According to r2SCAN meta-GGA, monoclinic Ba3O9Pu2Sr [#12] has an effective electron mass in the b direction of 30 m₀ and a me* at 2° from a of 35 m₀.

At the r2SCAN meta-GGA level, orthorhombic Al16Pd9Sr2 [#71] shows a cell volume per atom of 17.0 Å³/atom.